Simulation summary

Cu2InAlO4 (P-3m1) by r2SCANh → calculated min. direct gap 2.671 eV
ZrTiS4 (P-3m1, No. 164), (0001) plane strained biaxially by +2.4% by r2SCAN+D3(BJ) → calculated min. direct gap 0.455 eV